DFT results

## BiMg₂O₄ (P222₁)
HSE06 with spin-orbit coupling results
excess of the least direct gap over the band gap by HSE06 with spin-orbit coupling: 0.64 eV
narrowing of HSE06's band gap by spin-orbit coupling: -0.02 eV

## Ba₆Ge₂O (P2₁/c)
HSE06 with spin-orbit coupling results
excess of the least direct gap over the band gap by HSE06 with spin-orbit coupling: 0.00 eV
narrowing of HSE06's band gap by spin-orbit coupling: 0.00 eV

## Cs2SiS3 (C2/m)
HSE06 with spin-orbit coupling results
excess of the least direct gap over the band gap by HSE06 with spin-orbit coupling: 0.03 eV
narrowing of HSE06's band gap by spin-orbit coupling: 0.00 eV

## Ga₂BiP (I4̄2d)
HSE06 with spin-orbit coupling results
excess of the least direct gap over the band gap by HSE06 with spin-orbit coupling: 0.00 eV
narrowing of HSE06's band gap by spin-orbit coupling: 0.29 eV